Task: estimate the DFT (r2SCAN) result for Sm₂Cu(SO₄)₂(TeO₃)₂ (P1̄).
Answer: shear modulus of elasticity 32.8 GPa, modulus of elasticity 82.3 GPa, Poisson's ratio 0.25, crystallographic density D_x 5.20 g/cm3, modulus of hydrostatic compression 53.6 GPa and elastic anisotropy (universal index) 0.86

Q: What does r2SCAN+U give for SrFeF₅ (P2₁/c)?
A: The shear modulus of elasticity is 30.7 GPa, the modulus of elasticity is 79.2 GPa, the Poisson's ratio is 0.29, the crystallographic density D_x is 4.22 g/cm3, the modulus of hydrostatic compression is 63.2 GPa and the elastic anisotropy (universal index) is 0.68.

Task: estimate the DFT (r2SCAN) result for AgAu₅Al₂ (Immm).
Answer: shear modulus of elasticity 22.9 GPa, modulus of elasticity 64.6 GPa, Poisson's ratio 0.41, crystallographic density D_x 13.9 g/cm3, modulus of hydrostatic compression 106 GPa and elastic anisotropy (universal index) 0.99

Q: What does DFT (r2SCAN) give for Zr₃TaNi₂ (Fmm2)?
A: The shear modulus of elasticity is 30.9 GPa, the modulus of elasticity is 86.5 GPa, the Poisson's ratio is 0.40, the crystallographic density D_x is 9.08 g/cm3, the modulus of hydrostatic compression is 146 GPa and the elastic anisotropy (universal index) is 1.4.

Q: What does DFT (r2SCAN) give for HfNiAs2 (P4/nmm)?
A: The shear modulus of elasticity is 61.5 GPa, the modulus of elasticity is 161 GPa, the Poisson's ratio is 0.31, the crystallographic density D_x is 10.1 g/cm3, the modulus of hydrostatic compression is 145 GPa and the elastic anisotropy (universal index) is 0.16.

Q: What does DFT (r2SCAN) give for TaCoRhZn (F4̄3m)?
A: The shear modulus of elasticity is 82.4 GPa, the modulus of elasticity is 219 GPa, the Poisson's ratio is 0.33, the crystallographic density D_x is 12.2 g/cm3, the modulus of hydrostatic compression is 214 GPa and the elastic anisotropy (universal index) is 1.0.

Q: What does DFT (r2SCAN) give for La2IrCuGe4 (Amm2)?
A: The shear modulus of elasticity is 47.8 GPa, the modulus of elasticity is 124 GPa, the Poisson's ratio is 0.29, the crystallographic density D_x is 8.33 g/cm3, the modulus of hydrostatic compression is 98.9 GPa and the elastic anisotropy (universal index) is 0.12.

Task: estimate the DFT (r2SCAN) result for filled skutterudite CeRu₄P₁₂.
Answer: shear modulus of elasticity 119 GPa, modulus of elasticity 292 GPa, Poisson's ratio 0.22, crystallographic density D_x 5.80 g/cm3, modulus of hydrostatic compression 174 GPa and elastic anisotropy (universal index) 0.00

Task: estimate the r2SCAN+U result for Ag2NiInF7 (Imma).
Answer: shear modulus of elasticity 21.8 GPa, modulus of elasticity 59.8 GPa, Poisson's ratio 0.37, crystallographic density D_x 5.59 g/cm3, modulus of hydrostatic compression 74.8 GPa and elastic anisotropy (universal index) 0.29

Task: estimate the DFT (r2SCAN) result for Pr₂SiO₄Te (P2₁/c).
Answer: shear modulus of elasticity 38.7 GPa, modulus of elasticity 100 GPa, Poisson's ratio 0.30, crystallographic density D_x 5.86 g/cm3, modulus of hydrostatic compression 78.6 GPa and elastic anisotropy (universal index) 0.48
In experiments on Pr2SiO4Te (β, monoclinic), the density is 5.981 g/cm³ (single crystal, calculated from X-ray cell).

Q: What does DFT (r2SCAN) give for LaYCuGa (F4̄3m)?
A: The shear modulus of elasticity is 26.7 GPa, the modulus of elasticity is 70.1 GPa, the Poisson's ratio is 0.31, the crystallographic density D_x is 6.23 g/cm3, the modulus of hydrostatic compression is 63.0 GPa and the elastic anisotropy (universal index) is 0.01.

Task: estimate the DFT (r2SCAN) result for ordered ScPtIn₁.₅Ga₀.₅ (Cm).
Answer: shear modulus of elasticity 40.5 GPa, modulus of elasticity 108 GPa, Poisson's ratio 0.34, crystallographic density D_x 9.43 g/cm3, modulus of hydrostatic compression 110 GPa and elastic anisotropy (universal index) 1.5

Task: estimate the r2SCAN+U result for FeCrF₆ (R3̄).
Answer: shear modulus of elasticity 42.6 GPa, modulus of elasticity 91.7 GPa, Poisson's ratio 0.08, crystallographic density D_x 3.82 g/cm3, modulus of hydrostatic compression 30.2 GPa and elastic anisotropy (universal index) 3.2

Task: estimate the DFT (r2SCAN) result for NaBa₃NbO₆ (R3̄c).
Answer: shear modulus of elasticity 43.2 GPa, modulus of elasticity 112 GPa, Poisson's ratio 0.30, crystallographic density D_x 5.68 g/cm3, modulus of hydrostatic compression 92.1 GPa and elastic anisotropy (universal index) 0.16

Q: What does DFT (r2SCAN) give for La₃CoC₄ (C2/m)?
A: The shear modulus of elasticity is 33.9 GPa, the modulus of elasticity is 91.3 GPa, the Poisson's ratio is 0.35, the crystallographic density D_x is 6.39 g/cm3, the modulus of hydrostatic compression is 96.6 GPa and the elastic anisotropy (universal index) is 5.5.

Q: What does DFT (r2SCAN) give for MgNiPt₂ (P4/mmm)?
A: The shear modulus of elasticity is 81.9 GPa, the modulus of elasticity is 214 GPa, the Poisson's ratio is 0.30, the crystallographic density D_x is 13.9 g/cm3, the modulus of hydrostatic compression is 181 GPa and the elastic anisotropy (universal index) is 0.90.